crystal & symmetry & case & method & remark & result & experimental value \\
\hline
Nb$_{4}$Co$_{4}$Ga$_{2}$BiSb & I$\bar{4}$, #82 & - & MACE-MPA-0 (machine-learned potential) & - & wavenumber of the lowest-lying optical phonon at the Brillouin zone centre (negative if imaginary) 95.89 1/cm & - \\
LaYRhPd & Amm2, #38 & - & AM05 & - & DOS within ~0.2 eV of E$_{F}$ 0.630 states/eV per atom; ⟨v$_{F}$⟩ 4.237 10⁵ m/s & - \\
Al$_{4}$CO$_{4}$ & Cmc2$_{1}$, #36 & +1% biaxial (001) strain at constant perpendicular cell length & DFT (r2SCAN) & without LO-TO splitting & highest Γ-point phonon frequency 900 1/cm & - \\
LiMn$_{3}$S$_{4}$F$_{2}$ & P$\bar{3}$m1, #164 & uniaxial strain ∥ [11$\bar{2}$0]: +1% & DFT (LDA) & - & magnetization M 1.19 μB/atom & - \\
CuSnBi & F$\bar{4}$3m, #216 & - & RPA@r2SCAN & doubtful: it includes the strain energy of another functional's geometry & heat of formation 0.10 eV atom⁻¹ & - \\
Sr4Zn2SbAsBi2 & Cm & - & DFT-PBEsol & without LO-TO splitting & highest Γ-point phonon frequency 213 1/cm & - \\
FeZn & Pm$\bar{3}$m, #221 & - & DFT-PBEsol & - & theoretical band gap 0.00 eV & - \\
AgCu$_{2}$PS$_{4}$ & Pmn2$_{1}$, #31 & under biaxial strain of +1.6% in the (001) plane & DFT (r2SCAN) & - & energy difference ΔE with respect to the unstrained lattice 3.969 meV/atom; average of the two in-plane principal stresses (tension taken as positive) 2.114 GPa & - \\
FrAuS & Cmcm, #63 & - & hybrid DFT (HSE06) & - & theoretical band gap 2.61 eV & - \\
Mg$_{2}$InSbN$_{4}$ & Pmn2$_{1}$, #31 & - & DFT-PBEsol & doubtful & static dielectric constant 10.3 & - \\
Rb2TiBr4I2 & C2/m & - & DFT-PBEsol & - & theoretical band gap 1.12 eV & - \\
PbAs2Te4 & R-3m & - & DFT (r2SCAN) & - & hole eff. mass (directional harmonic avg.) 0.197 m₀ & - \\
epsilon-Cu$_{3}$Sn & Pmmn, #59 & - & hybrid DFT (HSE06) & - & heat of formation -0.05 eV atom⁻¹ & formation enthalpy = -32.8 kJ/mol, or -0.085 eV/atom (orthorhombic Cu3Ti type) \\
Cs$_{2}$BaCd$_{2}$Se$_{4}$ & C2/m, #12 & - & hybrid DFT (HSE06) & - & theoretical minimum direct band gap 2.404 eV & - \\
Mn$_{3}$Rh & Pm$\bar{3}$m, #221 & under biaxial strain of +0.75% in the (001) plane & MACE-MPA-0 (machine-learned potential) & - & average volume per atom 12.9 Å³/atom & - \\
HfSe & P$\bar{6}$m2, #187 & keeping the TiSe lattice & DFT (r2SCAN) & - & DOS within ~0.2 eV of E$_{F}$ 0.075 states/eV per atom & - \\